Ga-Zn-O in the amorphous phase (Ga:Zn at. ratio 5:1), H atom (no metal; nearest O at 2.31 and 2.46 Å) with the most spin in its sphere at an O vacancy holding two H (charge +1; as unbonded H and H on metal; the missing O was bonded to 3 Ga; nearest metals Ga at 1.7 Å, Ga at 2.1 Å, Ga at 2.5 Å, Ga at 3.0 Å and Ga at 3.4 Å) by r2SCAN meta-GGA (remark: a learned potential made the glass; this form is never the stable one in HSE06) => ¹H isotropic hyperfine coupling constant 1272 MHz, ¹H hyperfine interaction along the principal axis of weakest coupling 1267 MHz, ¹H hyperfine coupling tensor principal component (intermediate in magnitude) 1273 MHz, ¹H A-tensor principal value (largest by absolute value) 1276 MHz